[GGA-PBEsol] Re_2 on bare Si(100)-p(2×2) featuring buckled surface dimers, no passivation, lowest energy found, reactions with the surface allowed (remark: the same calculation in r2SCAN+rVV10 missed its lab check; an atom lies within the surface; the lowest form lies wholly beneath the top layer; it reacts with the surface, and a lower structure may well be missing): binding energy per atom relative to isolated adatoms (positive = bound) = -1.06 eV, energy per atom relative to the bulk metal = 0.88 eV, E_b/n relative to isolated gas-phase atoms (positive = bound) = 7.91 eV
[rev-vdW-DF2] a 4-atom Ni cluster on hydroxylated monoclinic HfO2(-111), with 2.3 terminal OH and 2.3 bridging OH per nm², lowest form found, unreacted with the surface (remark: the same calculation in r2SCAN+rVV10 missed its lab check): binding energy per atom relative to isolated adatoms (positive = bound) = 0.24 eV, energy per atom relative to the bulk metal = 1.65 eV, E_2 + E_2 − E_N (adsorbed clusters, N the total number of atoms) = 1.93 eV
[rev-vdW-DF2] cluster of 5 Al atoms on the bare GaN(10-10) surface, most favorable adsorption geometry found, cluster unreacted with the surface (remark: the same calculation in r2SCAN+rVV10 missed its lab check; the intact adatom is only metastable): binding energy per atom relative to isolated adatoms (positive = bound) = 0.62 eV
[GGA-PBEsol] a 2-atom Sb cluster on bare RuAl(110), lowest form found, unreacted with the surface (remark: the same calculation in r2SCAN+rVV10 missed its lab check): binding energy per atom relative to isolated adatoms (positive = bound) = 0.04 eV, ΔE for detaching one adatom to infinite separation on the surface = 0.09 eV, E_b/n relative to isolated gas-phase atoms (positive = bound) = 4.65 eV
[r²SCAN+rVV10] a 5-atom Au cluster on β-Si3N4(10-10) with 4.5 NH2 and 4.5 NH per nm², lowest form found, unreacted with the surface (remark: this method missed its lab check; may include a change of the surface itself): binding energy per atom relative to isolated adatoms (positive = bound) = 1.25 eV, ΔE for detaching one adatom to infinite separation on the surface = 0.84 eV
[rev-vdW-DF2] 2-atom tin cluster supported on monolayer PtSe₂ in the 1T phase, most favorable adsorption geometry found, cluster unreacted with the surface (remark: the same calculation in r2SCAN+rVV10 missed its lab check): binding energy per atom relative to isolated adatoms (positive = bound) = 0.41 eV, ΔE for detaching one adatom to infinite separation on the surface = 0.81 eV
[r²SCAN+rVV10] supported Pt_2 cluster on bare c-TaN(100) with a distorted substrate, most favorable adsorption geometry found, cluster unreacted with the surface (remark: this method missed its lab check; rests on an intact structure that is metastable against reacting with the surface; the program warned about an electronic state; the slab's magnetism may be an artefact; a soft, vacancy-free slab, unlike the real crystal): binding energy per atom relative to isolated adatoms (positive = bound) = 0.24 eV, ΔE for detaching one adatom to infinite separation on the surface = 0.48 eV
[r²SCAN+rVV10] cluster of 4 Sn atoms on the bare GaAs(110) surface, most favorable adsorption geometry found, cluster unreacted with the surface (remark: this method missed its lab check; the flat form isn't level): binding energy per atom relative to isolated adatoms (positive = bound) = 0.39 eV, ΔE for detaching one adatom to infinite separation on the surface = 0.70 eV, E_b/n relative to isolated gas-phase atoms (positive = bound) = 3.05 eV, E_2 + E_2 − E_N (adsorbed clusters, N the total number of atoms) = 0.73 eV
[GGA-PBEsol] Re6/Cu(100), most favorable adsorption geometry found, cluster unreacted with the surface (remark: the same calculation in r2SCAN+rVV10 missed its lab check): binding energy per atom relative to isolated adatoms (positive = bound) = 2.71 eV, ΔE for detaching one adatom to infinite separation on the surface = 3.04 eV, energy per atom relative to the bulk metal = 2.12 eV, E_b/n relative to isolated gas-phase atoms (positive = bound) = 6.67 eV, E_4 + E_2 − E_N (adsorbed clusters, N the total number of atoms) = 2.72 eV, E_3 + E_3 − E_N (adsorbed clusters, N the total number of atoms) = 5.00 eV
[RPBE] Ag_3 on clean C54 TiSi₂(001), lowest energy found, reactions with the surface allowed (remark: the same calculation in r2SCAN+rVV10 missed its lab check; may include a change of the surface itself; it reacts with the surface, and a lower structure may well be missing; the thin slab distorts; the surface is metastable, as it has a lower form): binding energy per atom relative to isolated adatoms (positive = bound) = -0.15 eV, energy per atom relative to the bulk metal = 0.15 eV, E_b/n relative to isolated gas-phase atoms (positive = bound) = 1.87 eV
[r²SCAN+rVV10] cluster of 2 Zn atoms on the bare RuO₂(110) surface, most favorable adsorption geometry found, cluster unreacted with the surface (remark: this method missed its lab check; the slab's magnetism may be an artefact): binding energy per atom relative to isolated adatoms (positive = bound) = 0.62 eV, ΔE for detaching one adatom to infinite separation on the surface = 1.25 eV, energy per atom relative to the bulk metal = -0.21 eV, E_b/n relative to isolated gas-phase atoms (positive = bound) = 1.90 eV
[rev-vdW-DF2] Nb6 supported on trimethylsilylated α-cristobalite SiO₂(101) with OSiMe3 and OH surface densities of 2.4 and 2.4 nm⁻², respectively, most favorable adsorption geometry found, cluster unreacted with the surface (remark: the same calculation in r2SCAN+rVV10 missed its lab check; an atom lies within the surface; may include a change of the surface itself; rests on an intact structure that is metastable against reacting with the surface; a cluster reacted with the surface in this method; the flat form isn't level): binding energy per atom relative to isolated adatoms (positive = bound) = 3.71 eV, ΔE for detaching one adatom to infinite separation on the surface = 4.70 eV